At the r2SCAN+rVV10 level, tricarbonyl(trimethylenemethane)ruthenium adsorbed on amorphous Al2O3 with 7.2 F per nm² (1.11 nm² cell) (remark: one patch of a glass that a learned potential made; the slab has a lower form) shows an adsorption-induced change in cell dipole moment, positive with the positive end outward of 0.54 e Å, a vibrational zero-point term in the adsorption energy of 0.04 eV and a ΔS_ads (harmonic, 250 °C, 1 bar) of -188 J/(mol K). According to r2SCAN+rVV10, trimethylamine adsorbed on clean tungsten (110) surface (supercell area of 1.13 nm²) has an adsorption-induced change in cell dipole moment, positive with the positive end outward of 0.68 e Å, a work function change upon adsorption of -1.10 eV, a vibrational zero-point term in the adsorption energy of 0.05 eV and a ΔS_ads (harmonic, 250 °C, 1 bar) of -167 J/(mol K). At the r2SCAN+rVV10 level, bis(ethylbenzene)molybdenum adsorbed on clean TiN (100) facet (supercell area of 1.16 nm²) shows an adsorption-induced change in cell dipole moment, positive with the positive end outward of 0.24 e Å, a work function change upon adsorption of -0.40 eV, a vibrational zero-point term in the adsorption energy of -0.01 eV and a ΔS_ads (harmonic, 250 °C, 1 bar) of -193 J/(mol K). According to r2SCAN+rVV10, tricarbonyl(trimethylenemethane)ruthenium adsorbed on methylated amorphous SiO2 (a model of SiOCH), with 2.8 Si-CH3 and 1.4 OH per nm² (1.45 nm² cell) (remark: one patch of a glass that a learned potential made; the slab may have a lower form) has an adsorption-induced change in cell dipole moment, positive with the positive end outward of -0.12 e Å, a vibrational zero-point term in the adsorption energy of 0.03 eV and a ΔS_ads (harmonic, 250 °C, 1 bar) of -182 J/(mol K).